First-principles data

Compound & Space group & Theory & net magnetic moment μ [μB/atom] \\
\hline
Sr7LaTa6V2O24 & R3, no. 146 & r²SCAN & 0.08 \\